Calculated properties

GGA-PBEsol gives rhombohedral Zr3Hf2N5 [R-3m, #166] (+1.2% uniaxial deformation along [1-100]) a lattice constant a of 3.224 Å, a lattice constant c of 39.22 Å, a density of 9.963 g/cm³, a mean distance to the nearest neighbour of 2.249 Å, a shortest distance from N to its first shell of neighbours of 2.230 Å and a longest distance from N to its first shell of neighbours of 2.311 Å.
PBE+D3(BJ) predicts that Hf2TiSe6 [P-3m1] (+2.4% biaxial strain in the (11-20) plane) has a lattice constant a of 3.705 Å, a lattice constant c of 18.38 Å, a density of 6.779 g/cm³, a mean distance to the nearest neighbour of 2.631 Å, a shortest distance from Se to its first shell of neighbours of 2.581 Å and a longest distance from Se to its first shell of neighbours of 2.676 Å.
r²SCAN predicts that trigonal AlPdAg2 [P3m1, #156] (at 2.5 GPa) has a lattice constant a of 2.895 Å, a lattice constant c of 8.719 Å, a density of 9.161 g/cm³, a mean distance to the nearest neighbour of 2.652 Å and a mean distance from the Pd site to its 12 nearest neighbours of 2.789 Å.
GGA-PBE gives trigonal Zn3CdTe4 [P3m1, #156] (+0.5% uniaxial deformation along [0001]) a lattice constant a of 4.416 Å, a lattice constant c of 14.68 Å, a density of 5.484 g/cm³, a mean distance to the nearest neighbour of 2.698 Å, a shortest distance from Cd to its first shell of neighbours of 2.799 Å and a longest distance from Cd to its first shell of neighbours of 2.845 Å.
GGA-PBEsol predicts that monoclinic TiHfGeSi3 [C2, #5] (-0.5% uniaxial deformation along [100]) has a lattice constant a of 4.913 Å, a lattice constant b of 8.447 Å, a lattice constant c of 5.020 Å, a density of 7.000 g/cm³, a mean distance to the nearest neighbour of 2.595 Å and a shortest distance from Ge to its first shell of neighbours of 2.590 Å.
GGA-PBEsol predicts that Pt4GeSi [P-6m2] has a lattice constant a of 4.132 Å, a lattice constant c of 6.040 Å, a density of 16.38 g/cm³ and a mean distance to the nearest neighbour of 2.526 Å.
GGA-PBE predicts that tetragonal TiSnPb2O6 [P4/mmm, #123] has a lattice constant a of 4.060 Å, a lattice constant c of 8.061 Å, a density of 8.459 g/cm³ and a mean distance to the nearest neighbour of 2.156 Å.
PBE+D3(BJ) predicts that triclinic Se3As2S11 [P-1, #2] (-0.8% uniaxial deformation along [001]) has a lattice constant a of 7.764 Å, a lattice constant b of 9.560 Å, a lattice constant c of 10.99 Å, a density of 3.442 g/cm³, a mean distance to the nearest neighbour of 2.196 Å and a shortest distance from As to its first shell of neighbours of 2.138 Å.